First-principles data

r²SCAN predicts that the Ni-Rh-Bi compound NiRh2Bi6 in P21/c, #14 has a shear modulus μ of 36 GPa and a Young's modulus of 95 GPa.
r²SCAN gives Sr4As2Se in I-42d, #122 an E_f of -1.66 eV atom⁻¹.